crystal & functional & result \\
\hline
O/Pt(111) at +2% strain & the mean of r²SCAN and BEEF-vdW & adsorption energy E$_{ads}$ of O at 1/4 monolayer -1.26 eV; differential E$_{ad}$ of O (θ from 1/4 to 1/2 ML) -0.8 eV; differential adsorption energy of oxygen on going from 1/2 to 1 monolayer 0.25 eV; ΔΦ at 1/4 ML 0.16 eV; perpendicular O vibrational frequency at 1/4 ML 434 cm^-1; energy to exchange the top two layers with adsorbed oxygen 0.00 eV/atom \\
oxygen diffusion along O–Si⁴⁺–O around site 12 in model A of the Si(001)/SiO$_2$ interface (Si–O–Si bond angles of 136° and 139°) & HSE & defect formation energy relative to the atom in c-Si 4.11 eV; ΔE of the hop 0.640 eV; migration barrier height ΔE$_m$ 0.78 eV \\
Ru (10$\bar{1}$4) grain boundary with C at interstitial site 1 & r²SCAN (VASP, on a learned potential's structure, cutoff ev: 450, mesh ang: 32, semicore: True) & per-defect segregation energy -1.63 eV \\
O/Ir/Ir/Rh(111) at -3.7% strain & the mean of r²SCAN and BEEF-vdW & adsorption energy E$_{ads}$ of O at 1/4 monolayer -1.39 eV; differential E$_{ad}$ of O (θ from 1/4 to 1/2 ML) -1.04 eV; ΔΦ at 1/4 ML 0.46 eV; perpendicular O vibrational frequency at 1/4 ML 530 cm^-1; energy to exchange the top two layers with adsorbed oxygen 0.00 eV/atom \\
Mo Σ3(111) grain boundary with O substituted at the tight site & r²SCAN (CP2K, on a learned potential's structure, mesh ang: 28, transmission mesh ang: 130) & area-specific resistance 1.045 fΩ m² \\
a Σ3 twist (110) grain boundary in Cu, second form, with S in hole 3 and its tight atom taken out & PET-MAD (a learned potential) & per-defect segregation energy -0.84 eV; excess volume per unit area 0.820 Å \\
arsenic atom replacing silicon at film site 8, with 4 titanium and 5 silicon neighbours, in wide sample 4 of an amorphous Ti$_{0.50}$Si$_{0.50}$ contact to silicon & r²SCAN & excess volume introduced by the dopant 20.1 Å³; residual ΔE after dopant removal 0.36 eV; absolute residual ΔV after dopant removal 15 Å³ \\
S hopping along Si³⁺-O-Si³⁺ at a Si(110)/SiO2 interface, model D (across 13: Si-O-Si 137°) & HSE06 (VASP, on a learned potential's structure, mesh: 2) & defect formation energy relative to the atom in c-Si 1.23 eV \\
O on Ni/Cu/Ni(111) (ε = +4.8%) & r²SCAN (VASP) & adsorption energy E$_{ads}$ of O at 1/4 monolayer -2.86 eV; perpendicular O vibrational frequency at 1/4 ML 458 cm^-1 \\
In_Ge at the a-Ti$_{0.33}$(Si,Ge)0.67/Si$_{0.5}$Ge$_{0.5}$ interface (layer 3, site 4, neighbors: 1 Ti + 1 Ge + 3 Si, sample 4) & r²SCAN & excess volume introduced by the dopant 6.50 Å³; residual ΔE after dopant removal 0.00042 eV; absolute residual ΔV after dopant removal 0.081 Å³ \\
O2 on a monolayer of Pd on Ru(0001), with oxygen at 1/4 ML & BEEF-vdW (Quantum ESPRESSO, free layers: 2, k points: 12, layers: 4) & activation energy for O$_2$ dissociation 1.07 eV; dissociative chemisorption energy ΔE$_{diss}$ of O$_2$ 0.47 eV; work function prior to adsorption of O$_2$ 6.27 eV \\
Se jump along Ge–Si²⁺–O in Si(001)/SiO$_2$ interface model B strained by -1.5% (Ge replacing Si⁰, entry 21, Si–Si distance 2.35 Å, Si–O–Si bond angle 142°) & r²SCAN (VASP, relaxed, cutoff ev: 600, force limit: 0.02, mesh: 3) & ΔE of the hop 2.41 eV \\
Σ11(332) grain boundary in Rh (second structure) with S at interstitial site 1 in a 2-fold supercell & PET-MAD (a learned potential, grain ang: 20, relaxed ang: 14) & per-defect segregation energy -2.54 eV; excess volume per unit area 0.356 Å \\
formation of H$_3$Si–AlH–SiH$_2$OH from AlH and H$_3$Si–SiH$_2$OH by insertion & CCSD(T) at the basis limit & insertion barrier height 46.48 kJ/mol; net energy change from reactants to products -110.50 kJ/mol \\
Σ11(113) grain boundary in Rh with substitutional P at the loose site & LDA (VASP, on a learned potential's structure, mesh ang: 32) & per-defect segregation energy -0.81 eV; grain boundary energy -0.53 J/m² \\
Σ5 (210) CSL boundary in Rh with F-for-Rh substitution at the large-volume site & r²SCAN (our DFT code, on a learned potential's structure) & area-specific resistance 0.6 fΩ m² \\